Computed values

At the r2SCAN+rVV10 level, a shorted metal-ferroelectric-metal structure of Pca2_1 Hf₀.₅Zr₀.₅O₂(001) with Cu(111) as top and bottom electrodes (8 cation planes thick, ordered alloy, fcc Cu strained to fit the film, abrupt single-domain model, polarization counted from cubic fluorite, polarized from bottom to top, with one O moved from the film's outermost layer into the electrode at the top interface, one per 79 Å², neutral cell) (remark: not checked against measurements) shows a defect-induced Bader electron gain of the bottom electrode's own atoms of 0.01, a number of electrons accepted from the defect by the atoms of the top electrode itself, from Bader charge analysis of -0.15, a Bader atomic charge of the relocated O of -1.09 e and a distance the moved O sits past the electrode's first metal plane of 0.52 angstrom. At the r2SCAN+rVV10 level, a shorted metal-ferroelectric-metal structure of Pca2_1 HfO₂(001) with Rh(110) as top and bottom electrodes (8 cation planes thick, fcc Rh strained to fit the film, abrupt single-domain model, polarization counted from cubic fluorite, polarized from bottom to top, with one O moved from the film's outermost layer into the electrode at the bottom interface, one per 79 Å², neutral cell) (remark: not checked against measurements) shows a defect-induced Bader electron gain of the bottom electrode's own atoms of -0.11, a number of electrons accepted from the defect by the atoms of the top electrode itself, from Bader charge analysis of 0.05, a Bader atomic charge of the relocated O of -0.83 e and a distance the moved O sits past the electrode's first metal plane of 0.74 angstrom.